DFT results

DFT-PBEsol gives a sheet of Ba3SrF4I4 (remark: doubtful: the cell and its end members may not have kept one structure) a mixing energy relative to isostructural SrFI and BaFI sheets of 6.924 meV/atom.

DFT-PBEsol predicts that a sheet of BaSrF2I2 (remark: doubtful: the cell and its end members may not have kept one structure) has a mixing energy relative to isostructural SrFI and BaFI sheets of 9.107 meV/atom.